Formula, Symmetry, System, Method, Remark, Result
bixbyite In2O3, -, "Mn substitutional on In, charge 0, spin 2, on the In site with 6 O at a mean 2.19 Å, about C2 symmetry, nucleus: In with 6 O at 2.16 to 2.24 Å, 3.75 Å from the atom with the most spin, mean of 2 alike", HSE06, -, ¹¹⁵In nuclear quadrupole coupling constant 158 MHz; EFG asymmetry parameter η 0.42; Voronoi spin population of the atom 0.002 electrons; integrated s spin density inside the atomic PAW sphere 0.002 electrons; N_p↑ − N_p↓ in the atom's PAW sphere 0.001 electrons
InGaZnO4, P2/m, "Cr on Ga's site, Ga and Zn ordered in rows, charge +1, spin 1, about Cs symmetry, nucleus: In with 6 O at 2.14 to 2.23 Å, 3.61 Å from the atom with the most spin, mean of 2 alike", r2SCAN on HSE06 geometries, "the sign means little, as η is near 1", ¹¹⁵In nuclear quadrupole coupling constant 143 MHz